Simulation summary

Within rVV10, tetragonal MnMg3N2O [No. 123] is found to have a density of states within about 0.2 eV of the Fermi level of 0.282 states/eV per atom, a spin polarisation near the Fermi level of 37.87 % and a largest spin moment on one atom of 2.721 μB.
tetragonal Mn4WTa5 [No. 123] (at 12 GPa) was studied in HISS, where its density of states within about 0.2 eV of the Fermi level equals 0.298 states/eV per atom.
Within hybrid DFT (HSE06), La2FeIr4Si3 [P-4m2] (remark: not the ground state) is found to have a density of states within about 0.2 eV of the Fermi level of 0.413 states/eV per atom, a spin polarisation near the Fermi level of -15.72 % and a largest spin moment on one atom of 3.290 μB.
monoclinic CoHf2Ge [No. 11] was studied in DFT (r2SCAN), where its density of states within about 0.2 eV of the Fermi level equals 0.821 states/eV per atom.
Within DFT (r2SCAN), cubic NiErSb [No. 216] (on the lattice of ErNiBi) is found to have a density of states within about 0.2 eV of the Fermi level of 2.159 states/eV per atom, a mean Fermi velocity of 0.193 10⁵ m/s, a spin polarisation near the Fermi level of -98.65 %, a shear modulus (Hill average) of 51.65 GPa, a Young's modulus (Hill average) of 125.3 GPa and an elastic constant C11 of 159.5 GPa.
Within r2SCAN+SOC, monoclinic IrSi [No. 14] (-2.4% biaxial strain in the (001) plane) is found to have a density of states within about 0.2 eV of the Fermi level of 0.119 states/eV per atom.
rhombohedral VBiCl6 [No. 148] (-1% uniaxial strain along [0001]) was studied in DFT-PBEsol, where its density of states within about 0.2 eV of the Fermi level equals 0.685 states/eV per atom, its spin polarisation near the Fermi level equals 100 %, its largest spin moment on one atom equals 1.805 μB, its energy relative to the unstrained cell equals 0.302 meV/atom and its uniaxial stress, positive in tension equals -0.387 GPa.
Within DFT (LDA), CoAgSn6 [R-3] is found to have a density of states within about 0.2 eV of the Fermi level of 0.495 states/eV per atom.
rhombohedral Pt3CoCa2 [No. 166] was studied in DFT (r2SCAN) (remark: not the ground state), where its density of states within about 0.2 eV of the Fermi level equals 0.489 states/eV per atom, its spin polarisation near the Fermi level equals -0.89 % and its largest spin moment on one atom equals 1.926 μB.
MgCu2F6 [P-31m] was studied in DFT (r2SCAN), where its density of states within about 0.2 eV of the Fermi level equals 1.021 states/eV per atom, its spin polarisation near the Fermi level equals -100 % and its largest spin moment on one atom equals 0.774 μB.
Within DFT-PBEsol, tetragonal Fe2NaSb2 [No. 139] (+1.6% uniaxial strain along [100]) is found to have a density of states within about 0.2 eV of the Fermi level of 0.495 states/eV per atom, a spin polarisation near the Fermi level of 3.76 %, a largest spin moment on one atom of 2.056 μB, an energy relative to the unstrained cell of 0.170 meV/atom and a uniaxial stress, positive in tension of 0.180 GPa.
Within DFT-PBEsol, rhombohedral ordered Sn0.5Ge0.2Si0.3 [No. 160] is found to have a density of states within about 0.2 eV of the Fermi level of 0.101 states/eV per atom.
tetragonal Mn2YbGe2 [No. 139] was studied in DFT-PBEsol (remark: not the ground state; doubtful), where its density of states within about 0.2 eV of the Fermi level equals 0.615 states/eV per atom.
Within hybrid DFT (HSE06), orthorhombic Hf3PO [No. 63] is found to have a density of states within about 0.2 eV of the Fermi level of 0.396 states/eV per atom.
tetragonal ordered Hf0.2Zr0.8Zn [No. 123] (+1.6% uniaxial strain along [100]) was studied in DFT (LDA), where its density of states within about 0.2 eV of the Fermi level equals 0.306 states/eV per atom.
Within DFT (LDA), hexagonal Al2Li3La [No. 191] (-0.5% uniaxial strain along [11-20]) (remark: doubtful: the cells may differ in a second way, such as a distortion that only some of them made, so their differences needn't come from the stated change) is found to have a density of states within about 0.2 eV of the Fermi level of 0.857 states/eV per atom.
In4GaAs5 [R-3m] was studied in MGGAC (remark: doubtful), where its density of states within about 0.2 eV of the Fermi level equals 0.427 states/eV per atom.
Within hybrid DFT (HSE06), monoclinic SnTiS2Se2 [No. 12] (+0.8% biaxial strain in the (100) plane) is found to have a density of states within about 0.2 eV of the Fermi level of 0.113 states/eV per atom.
Within r2SCAN+SOC, tetragonal CSi4 [No. 141] is found to have a density of states within about 0.2 eV of the Fermi level of 0.083 states/eV per atom.
Within HSE06+D3(BJ), TiZrSe2Te2 [C2/m] is found to have a density of states within about 0.2 eV of the Fermi level of 0.161 states/eV per atom.
RbKHgSb [P63mc] was studied in DFT (r2SCAN), where its density of states within about 0.2 eV of the Fermi level equals 0.592 states/eV per atom and its energy relative to the P-6m2 structure equals -1.28 meV/atom.
Within hybrid DFT (HSE06), tetragonal Co5USi3 [No. 123] is found to have a density of states within about 0.2 eV of the Fermi level of 0.272 states/eV per atom, a spin polarisation near the Fermi level of 21.21 % and a largest spin moment on one atom of 2.038 μB.
rhombohedral GaAu2RhSc4 [No. 166] was studied in DFT (r2SCAN), where its density of states within about 0.2 eV of the Fermi level equals 0.600 states/eV per atom, its shear modulus (Hill average) equals 38.50 GPa, its Young's modulus (Hill average) equals 103.8 GPa, its elastic constant C11 equals 169.0 GPa, its elastic constant C12 equals 95.17 GPa and its elastic constant C13 equals 74.44 GPa.
Within hybrid DFT (HSE06), TiCoNi2Ge2 [P4mm] is found to have a density of states within about 0.2 eV of the Fermi level of 0.295 states/eV per atom, a spin polarisation near the Fermi level of -26.32 % and a largest spin moment on one atom of 2.316 μB.
Within PBEsol+SOC, ErIrSi3 [I4mm] (+1.6% uniaxial strain along [001]) is found to have a density of states within about 0.2 eV of the Fermi level of 1.360 states/eV per atom, a largest spin moment on one atom of 2.349 μB and a largest orbital moment on one atom, in size of 3.586 μB.
trigonal K2RbCs3As2 [No. 156] (on the lattice of Cs3RbK2Sb2) was studied in WC, where its density of states within about 0.2 eV of the Fermi level equals 0.871 states/eV per atom.
Cu3Au-type SnNi3 (+2.4% uniaxial strain along [001], other dimensions held) was studied in MS-B86bl (remark: doubtful: the average over energy may be far from the value at the Fermi level itself, and can even change the other way), where its density of states within about 0.2 eV of the Fermi level equals 0.684 states/eV per atom.
Within DFT (LDA), AgZnBi [C2/m] (+1.2% biaxial strain in the (010) plane) is found to have a density of states within about 0.2 eV of the Fermi level of 0.265 states/eV per atom.
Within DFT (r2SCAN), orthorhombic AlZr3O [No. 63] (+0.5% biaxial strain in the (001) plane) is found to have a density of states within about 0.2 eV of the Fermi level of 0.505 states/eV per atom, an energy relative to the unstrained cell of 0.643 meV/atom and a mean in-plane stress, positive in tension of 1.260 GPa.
cubic Ti3Si [No. 223] (on the lattice of V3Si) was studied in DFT-PBEsol, where its density of states within about 0.2 eV of the Fermi level equals 1.099 states/eV per atom, its elastic constant C11 equals 437.9 GPa and its elastic constant C44 equals 76.24 GPa.
orthorhombic ZnPdRuBa2 [No. 44] was studied in DFT-PBEsol, where its density of states within about 0.2 eV of the Fermi level equals 0.498 states/eV per atom.
Within DFT (r2SCAN), orthorhombic Ti3ScSi2 [No. 42] is found to have a density of states within about 0.2 eV of the Fermi level of 0.765 states/eV per atom.